First-principles data

Formula  Method  Remark  Reaction energy with each species adsorbed separately [eV]
CH<sub>3</sub>CO* → CH<sub>2</sub>CO* + H* on Ru(0001)  RPBE//rev-vdW-DF2  not checked against measurements  0.07
SiH<sub>2</sub>OH(a) → SiH<sub>2</sub>(a) + OH(a) on the molybdenum (111) surface  r2SCAN+rVV10//rev-vdW-DF2  not checked against measurements  -0.13